Calculated properties

crystal, space group, functional, magnetization M [μB/atom]
Rh6AgNi, P-6m2, vdW-DF-C09, 0.38